DFT results

CaB2C2 (I4/mcm), bands: hse06, direction: fastest, kelvin: 300, field: 100, length: 50 / ensemble Monte Carlo (on r²SCAN's valleys corrected by HSE06) (remark: with couplings borrowed from higher states) / v_drift (electrons, F = 100 kV/cm): 1.20 10⁷ cm/s / average electron energy at 100 kV/cm: 0.098 eV / transient electron drift velocity averaged over the initial 50 nm at 100 kV/cm: 1.11 10⁷ cm/s / Monte Carlo electron mobility along the field: 290 cm² V⁻¹ s⁻¹